* one Cl atom replacing one O atom in amorphous Ga-Zn oxide (Ga:Zn atomic ratio 5:1), mean over sites: HSE06 (relaxed in HSE06) (remark: a learned potential made the glass; not checked against measurements) reaction energy for filling the oxygen vacancy with ½Cl2 (charge state 0 → +1, Fermi level at the CBM, negative if favorable) -0.35 eV
* one F atom replacing one O atom in amorphous Ga-Zn oxide (Ga:Zn atomic ratio 2:1), mean over sites: HSE06 (relaxed in HSE06) (remark: a learned potential made the glass; not checked against measurements) reaction energy for filling the oxygen vacancy with ½F2 (charge state 0 → +1, Fermi level at the CBM, negative if favorable) -3.87 eV, reaction energy for filling the oxygen vacancy with ½F2 (charge state +2 → +1, Fermi level at the CBM, negative if favorable) -4.87 eV
* one F atom replacing one O atom in amorphous In-Zn oxide (In:Zn atomic ratio 1:3), at an O site originally bonded to Zn at 1.95 Å, Zn at 2.00 Å, Zn at 2.03 Å, In at 2.05 Å: HISS (remark: a learned potential made the glass; not checked against measurements; one site in one model; includes a lasting rearrangement of the glass) reaction energy for filling the oxygen vacancy with ½F2 (charge state 0 → +1, Fermi level at the CBM, negative if favorable) -4.51 eV, reaction energy for filling the oxygen vacancy with ½F2 (charge state +2 → +1, Fermi level at the CBM, negative if favorable) -5.42 eV
* Cl_O defect in a-In-Ga-Zn-O with a cation ratio of In:Ga:Zn = 3:1:1, at an O site originally bonded to Ga at 1.83 Å, In at 2.07 Å, In at 2.20 Å: HSE06 (relaxed in HSE06) (remark: a learned potential made the glass; not checked against measurements; one site in one model; includes a lasting rearrangement of the glass) reaction energy for filling the oxygen vacancy with ½Cl2 (charge state 0 → +1, Fermi level at the CBM, negative if favorable) -2.09 eV, reaction energy for filling the oxygen vacancy with ½Cl2 (charge state +2 → +1, Fermi level at the CBM, negative if favorable) -2.27 eV